DFT results

an As dangling bond (backed by one As, one Ga and one In) near the interface of Al2O3 on As-terminated In0.5Ga0.5As(001), 1.4 Å into the In0.5Ga0.5As from interface 2, the lower As-terminated (001) face of In0.5Ga0.5As against Al2O3, total charge 0, reaction: among the atoms of As• + H2S, a step that forms As-S by RPBE (remark: one path at one site in one model; the start was held apart, and is no minimum; not checked against measurements) -> energy of reaction (final minus initial state) -0.32 eV
interfacial Si dangling bond (O₂Si back-bonds) at the Si(110)/SiO2 interface, 1.4 Å into the amorphous SiO2 from interface 1, total charge -1, reaction: Si-H → bare Si + H in a nearby bond by DFT (r2SCAN) (remark: one path at one site in one model; the bonds that change differ from those named; a carrier stays in the bands, so the reacting atoms have another charge; the same calculation in HSE06 missed its lab check) -> energy of reaction (final minus initial state) 2.58 eV
V_O near the interfaces of a HfO2/SiO2 bilayer on Si(110), 0.5 Å into the amorphous SiO2 from interface 1, the upper (110) face of Si against SiO2, total charge +1, reaction: among the atoms of Si-H-Si, a step that breaks Si-H and forms Si-Si and O-H by HISS (remark: one path at one site in one model; the products have a lower arrangement; not checked against measurements) -> energy of reaction (final minus initial state) 0.26 eV